DFT results

At the transition-state theory on ωB97M-V//r2SCAN+rVV10 level, the reaction [C2F3O2]* + MoO2Cl2 → Cl* + [C2F3O2]MoO2Cl at a full inhibitor layer of CF3COOH (bound by CF3COOH + OH* → C2O2F3* + H2O; 3.4 per nm²) on amorphous SiO2 with 4.1 OH per nm² (1.45 nm² cell, gas at 10 Pa) (remark: not checked against measurements; one patch of a glass that a learned potential made; the slab has a lower form; with estimated vibrations) shows a log₁₀ of the net reaction rate per surface site (s⁻¹) at 250 °C, side reactions ignored of -13.6, a log₁₀ of the net reaction rate per surface site (s⁻¹) at 400 °C, side reactions ignored of -10.8 and a log₁₀ of the net reaction rate per surface site (s⁻¹) at 550 °C, side reactions ignored of -9.0.

According to PBEsol on r2SCAN geometries, vacancy-assisted gold migration in Mo₂N [I4₁/amd] (occupying the Mo lattice site, associated with a missing Mo atom) (remark: the same calculation in r2SCAN missed its lab check; the host's order may not be its lowest; the perfect host can distort, which makes this less sure; may not be converged with the cell's size) has an activation energy of diffusion at a fixed vacancy concentration of 2.42 eV.

At the r2SCAN+rVV10 level, the etch step *HfF5 + *O + HF(g) + HF(g) → *HfF5-F + *O-H + HF(g) (HF splitting its H-F bond over HfF5 and O, with a second HF as the proton's relay) on fluorine-terminated m-HfO₂(1̄11) with a F surface density of 18.3 nm⁻² (periodic surface cell, 1.31 nm² in area) (remark: not checked against measurements; the surface is metastable, as it has a lower form) shows a joint adsorption energy of both molecules prior to reaction, with negative values for bound states of -1.64 eV.

According to B2GP-PLYP-D3(BJ)//ωB97X-D3(BJ), gaseous CH2CHO (name: vinoxy radical) has an AEA of 1.81 eV.

At the r2SCAN meta-GGA level, an O atom (bonded to 1 In, 1 Ga and 1 Zn; 2.87 Å from the defect) at an O vacancy holding one H (charge -1; as H on metal; the missing O was bonded to 3 In and 1 Ga; nearest metals In at 1.6 Å, In at 1.8 Å, In at 2.2 Å, Zn at 3.5 Å and Ga at 3.6 Å) in amorphous InGaZnO₄ (a-InGaZnO₄) (remark: such values missed their lab check; a learned potential made the glass; metals trap two of the electrons, and in HSE06 such forms are almost never as stable as charge +1) shows a NQCC C_Q for ¹⁷O of 3.89 MHz and an EFG asymmetry parameter η of 0.20.

According to r2SCAN meta-GGA, N on O's site in amorphous Ga2O3 (at an O site originally bonded to Ga at 1.86 Å, Ga at 1.86 Å, Ga at 1.91 Å) (remark: a learned potential made the glass; not checked against measurements, and a related check on crystals missed; one site in one model) has a reaction energy ΔE for V_O (charge 0) + ½N₂ → filled site (charge -1) with E_F at the conduction band minimum (negative if favourable) of -1.12 eV and a reaction energy ΔE for V_O (charge +2) + ½N₂ → filled site (charge -1) with E_F at the conduction band minimum (negative if favourable) of -3.40 eV.

According to transition-state theory on r2SCAN+rVV10, the reaction [C5H6O2]H* + TiCl4 → [C5H6O2]TiCl3* + HCl at a full inhibitor layer of acetylacetone (enol) (bound by Hacac → C5H7O2* + ½ H2; 2.5 per nm²) on clean ruthenium (0001) surface (1.57 nm² slab cell, gas phase at 10 Pa) (remark: not checked against measurements; from a constrained structure, not a true saddle; the top may be a constrained point on the way into the layer; with estimated vibrations) has an activation energy for reaction out of the adsorbed state from the Arrhenius equation at 250 °C of 0.30 eV, a log10 of the attempt frequency for reaction from the adsorbed state in s⁻¹ at 250 °C of 13.0, a log10(k/s⁻¹) from the adsorbed state at 250 °C of 10.1 and a log10 of the reaction probability at 250 °C of -2.0.

At the PW6B95-D3(BJ)//ωB97X-D3(BJ) (ωB97X-V for some structures) level, an intermediate complex in the ligand exchange MoF₅ + Al(CH₃)₂Cl → MoClF₄ + Al(CH₃)₂F in the gas phase (doublet, with both the old and the new bonds) (remark: not checked against measurements) shows a H(298 K) − ΣH(free reactants, 298 K) of -147.8 kJ/mol.

According to HSE06 on r2SCAN geometries, an O atom (bonded to 3 Ga; 3.21 Å from the defect) at interstitial H (charge -1; as a hydroxyl; nearest metals Ga at 2.5 Å, In at 2.6 Å, Ga at 2.6 Å, In at 2.8 Å and Ga at 2.9 Å) in a-InGaO (In:Ga = 1:2) (remark: such values missed their lab check; a learned potential made the glass; metals trap two of the electrons, and in HSE06 such forms are almost never as stable as charge +1; includes a lasting rearrangement of the glass) has a NQCC C_Q for ¹⁷O of 3.64 MHz.

According to r2SCAN-D4/SMD//B3LYP-D4, the aqueous cleavage of the Si-H bond of SiH(SiH3)2-H (a cluster model of silicon) by acid hydrolysis with H3O⁺ (microsolvated by 3 additional H2O, c(etchant) = 1 mol/L, direct path without an adduct) (remark: this method missed its lab check; probably too high, as the hydronium must stay beside the bond) has a Gibbs energy of activation at 25 °C taken as the largest increase from the reactants or any preceding minimum of 127.1 kJ/mol and a decadic logarithm of the Eyring–Polanyi rate per bond in s⁻¹ at 25 °C with etchant at 1 mol dm⁻³ of -9.5.

According to PBE0-D3(BJ)//ωB97X-D3(BJ), the gas-phase dissociative electron attachment e⁻ + BH2Ph → BHPh⁻ + H (remark: not checked against measurements) has a reaction threshold energy from thermochemistry at 0 K of 3.56 eV.

At the rev-vdW-DF2 level, SiCl₃ on W(110) (remark: this method missed its lab check; some starts fell apart, so it may be short-lived) shows an E_f [HCl(g)/SiH₄(g)/H₂(g) reference] of -4.44 eV.

According to BEEF-vdW on rescaled rev-vdW-DF2 geometries, Pt_Si in NiSi(010) (Ni/Si-terminated, site depth 3.3 Å) (shortest axis b, longest axis c) (remark: the same calculation in rev-vdW-DF2 missed its lab check on pure metals) has a Pt-for-Si substitution energy vs. solid platinum and silicon of 0.80 eV and a segregation energy E_seg with respect to the same type of site at a depth of 5.0 Å (negative if this site is favoured) of -0.61 eV.

At the optB88-vdW//rev-vdW-DF2 level, the reaction CCHCHO* + O* → CCHCO* + OH* on the Co(0001) surface (remark: not checked against measurements) shows a reaction energy at infinite separation of the adsorbed species of 0.43 eV.

According to transition-state theory on rev-vdW-DF2//r2SCAN+rVV10, the etch step *NiCl + *Cl → NiCl2(g) (the Ni is an adatom, and takes Cl from the terrace) on NiAl(110) with 4.3 Cl per nm² on its terrace (0.92 nm² cell) (remark: not checked against measurements; its electronic state is in doubt; the products lie above the transition state) has a log k (k in s⁻¹) for barrier crossing from the initial state at 25 °C of 7.4, a log k (k in s⁻¹) for barrier crossing from the initial state at 250 °C of 9.4 and a log k (k in s⁻¹) for barrier crossing from the initial state at 600 °C of 10.5.

At the r2SCAN+rVV10 level, TiCl₄ on the bare (110) surface of rutile TiO₂ (0.87 intact molecules per nm²) (remark: not checked against measurements; depends on the slab's thickness; at best metastable, as a reacted form is lower in r2SCAN+rVV10) shows an adsorption energy (negative if bound) of -0.77 eV.

According to optB88-vdW//r2SCAN+rVV10, the reaction MoCl5 → MoCl4* + Cl* at a full inhibitor layer of 3-hexyne (bound by hexyne → C6H9* + ½ H2; 3.0 per nm²) on clean platinum (111) surface (1.67 nm² of surface per supercell) (remark: not checked against measurements; a surface atom is drawn up, over an unknown barrier; an unconfirmed saddle; the adsorbed precursor is ionized, so this holds only at about one per cell) has a surface reaction barrier starting from the adsorbed state of 2.17 eV.

According to scalar-relativistic LDA, a pair of neutral Cd and Tl atoms in vacuum (spin treatment: unrestricted, state: lowest found) (remark: unlike r2SCAN's) has a N_α − N_β at R = 1.5 Å of 1.

According to r2SCAN+rVV10//rev-vdW-DF2, the dissociation of adsorbed MoO(OH)F₂ into adsorbed MoO₂F₂ and H on Mo(110) (remark: this method puts whole depositions too far uphill) has a reaction energy at infinite separation of the adsorbed species of -1.05 eV.

According to scalar-relativistic r2SCAN, a pair of neutral Cd and Sn atoms in vacuum (lowest electronic state found, relative to the separated-atom limit) (remark: not checked against measurements) has a potential energy of interaction with the atoms 0.8 Å apart of 671.6 eV, a potential energy of interaction with the atoms 0.9 Å apart of 423.9 eV, a potential energy of interaction with the atoms 1 Å apart of 275.7 eV, a potential energy of interaction with the atoms 1.1 Å apart of 181.0 eV, a potential energy of interaction with the atoms 1.2 Å apart of 116.8 eV and a potential energy of interaction with the atoms 1.3 Å apart of 75.33 eV.

At the transition-state theory on optB88-vdW//r2SCAN+rVV10 (no better than guessing on published processes) level, the initial uptake of (1-ethyl-1,4-cyclohexadiene)(ethylbenzene)ruthenium after the inhibitor aniline (100 Pa; a layer with a one-molecule gap in each cell wherever it stays) on clean Ru(0001) vs. amorphous SiO₂ with 4.1 OH/nm² (10 Pa precursor partial pressure) (remark: r2SCAN+rVV10 missed its lab check on sticking probabilities; first steps on ideal surfaces, not a film's selectivity; one patch of a glass that a learned potential made; the limits are for a further step that takes 1 s or no time; the reference surface relaxed to a lower form; the slab has a lower form; this approach missed its lab check on selectivity; uptake on Ru(0001) may be too high; uptake on SiO2 is rough) shows a lower bound on the orders of magnitude by which uptake is faster on Ru(0001) than on SiO₂ at 250 °C of 0.0, a lower bound on the orders of magnitude by which uptake is faster on Ru(0001) than on SiO₂ at 350 °C of 0.0, an upper end of the range of log10(rate on Ru(0001) / rate on SiO₂) for uptake at 250 °C of 4.6 and an upper end of the range of log10(rate on Ru(0001) / rate on SiO₂) for uptake at 350 °C of 5.8.

At the DFT (PBEsol) level, the band of the O-H stretch of hydrogen-bonded OH bonded to two La (one mode per cell) on hydroxylated (0001) surface of hexagonal La₂O₃ with 10.0 OH groups per square nanometer (computational cell 1.2 nm² in area) (remark: not checked against measurements; one of several forms of this termination; rough, from few k-points) shows an integrated IR absorption intensity per cell, summed over both in-plane polarisations of 420 km/mol.

According to B3LYP-D4/C-PCM, IM2 (aqueous Si–Ge cleavage by HF₂⁻, SiH₂(OH)-Ge(GeH₃)₃ cluster model of SiGe) (3 further explicit waters, etchant at 1 mol/L, associative path; at this point: with the bond broken and a new group on the center) has an internuclear distance of the scissile Si–Ge bond to the leaving group of 4.744 Å, an internuclear separation R(Si–F) of the new bond of 1.631 Å and an angle θ between the newly formed bond and the bond to the leaving group (LG) of 142 deg.

According to ωB97X-D3(BJ), gaseous InMe(CF3)⁻ (singlet, anion of: methyl(trifluoromethyl)indium) has a Hirshfeld charge of the indium atom of -0.08 e, a net Hirshfeld charge on the Me ligand of -0.39 e and a CF3 Hirshfeld charge of -0.53 e.